Compound  Symmetry  System  Functional  Remark  Result
an extra Mo atom in amorphous Zr2Al2O7  -  charge +1, Fermi level at mid-gap, mean over cells' lowest sites  HSE06 on r2SCAN geometries  not checked against measurements; a learned potential made the glass  solution energy (against a free Mo atom) -2.90 eV
lanthanum interstitial in hydrogenated SiCN glass, 39 at.% hydrogen  -  charge +3, Fermi level at mid-gap, mean over cells' lowest sites  DD-PBE0 on r2SCAN geometries  not checked against measurements; the glass is a bond-switching model; the glass settled further in some cells  solution energy (against a free La atom) -2.13 eV
hexagonal Hf  P63/mmc  N interstitial (N_i), most stable site, N next to 6 Hf, N taken from N2 gas  r²SCAN  this method missed its lab check on heats of solution  solution energy (without zero-point energy) -4.31 eV; solution energy (with zero-point energy) -4.30 eV
interstitial metal atom, Co, in a-SiN:H with hydrogen concentration of 20 at.%  -  charge -1, Fermi level at mid-gap, mean over cells' lowest sites  PBEsol on r2SCAN geometries  not checked against measurements; the glass is a bond-switching model; this method may prefer other sites  solution energy (against bulk Co) 1.53 eV; solution energy (against a free Co atom) -4.29 eV
orthorhombic TiSi2  Fddd  Ni substituting for Si (Ni_Si)  optB86b-vdW on r2SCAN geometries  not checked against measurements  solution energy (against bulk Ni and bulk Si) 1.09 eV
an extra Mo atom in silicon-rich hydrogenated amorphous silicon nitride (SiN:H) with 13% H  -  charge 0, mean over cells' lowest sites  PBEsol on r2SCAN geometries  not checked against measurements; the glass is a bond-switching model  solution energy (against bulk Mo) 2.05 eV; solution energy (against a free Mo atom) -5.06 eV
B/P co-doped amorphous silica (3 B and 2 P per 14 Si, Si28B6P4O75 supercell)  -  one CH4 molecule, at one cell's lowest site, centred 2.91 Å from the nearest atom of the undisturbed glass, closest contact H to O 2.40 Å  rev-vdW-DF2 on r2SCAN+rVV10 geometries  not checked against measurements; the glass is a bond-switching model  solution energy (from the free gas, negative if bound) -0.28 eV
Pb_i in CDO (SiCOH), CH3/Si = 2/3  -  charge +2, Fermi level at mid-gap, mean over cells' lowest sites  HSE06 on r2SCAN geometries  not checked against measurements; the glass is a bond-switching model  solution energy (against a free Pb atom) 0.15 eV
trigonal W2C  P-31m  Ni substituting for W (Ni_W), rich limits set by the pure elements or spontaneous vacancies, ignoring other compounds  PBEsol on r2SCAN geometries  not checked against measurements  solution energy (W-rich, Ni from bulk Ni) 0.68 eV; solution energy (C-rich, Ni from bulk Ni) 0.58 eV
iridium interstitial in hydrogenated SiCN glass, 39 at.% hydrogen  -  charge 0, mean over cells' lowest sites  DD-PBE0 on r2SCAN geometries  not checked against measurements; the glass is a bond-switching model  solution energy (against a free Ir atom) -4.52 eV
cubic IrAl  Pm-3m  V_Ir–S complex, S next to 8 Al and 1 Ir, including the vacancy's formation, S taken from H2S with release of H2, removed Ir referred to the pure element  r2SCAN+rVV10 on rescaled r2SCAN geometries  not checked against measurements; the real crystal is probably full of vacancies, unlike this ideal one  solution energy (without zero-point energy) 3.92 eV; solution energy (with zero-point energy from r2SCAN) 3.82 eV
Ag interstitial in a-SiO2  -  charge +1, Fermi level at mid-gap, mean over cells' lowest sites  r2SCAN+rVV10 on r2SCAN geometries  not checked against measurements; a learned potential made the glass  solution energy (against bulk Ag) 1.59 eV; solution energy (against a free Ag atom) -1.58 eV